DFT results

With DFT-HSE06, we obtain for the (Ca_Ga + Mn_Ga) complex in GaN (charge +1, spin 1, about Cs symmetry, nucleus: Ga with 4 N at 1.91 to 2.02 Å, 3.25 Å from the atom with the most spin, mean of 2 alike) a ⁶⁹Ga quadrupolar coupling constant C_Q of 31.8 MHz, a η_Q of 0.36, a spin density integrated over the atom's Voronoi cell of 0.009 electrons, an integrated s spin density inside the atomic PAW sphere of 0.003 electrons and a p-projected spin magnetization within the atom's PAW sphere of 0.006 electrons.